Task: estimate the TASK on r2SCAN+rVV10 geometries result for a short-circuited Mo(110)/Hf0.5Zr0.5O2(001)/Mo(110) capacitor with a polar Pca2_1 film (8 cation planes thick, ordered alloy, bcc Mo strained to fit the film, abrupt single-domain model, polarization counted from cubic fluorite, with 1/2 O added and 1/2 H added for each outermost cation at its top interface, at the top electrode) (remark: the same calculation in r2SCAN+rVV10 missed its lab check; includes any change in the interface's bonding).
Answer: change in the electron barrier on polarization switching (pointing away from the electrode minus toward it) 0.31 eV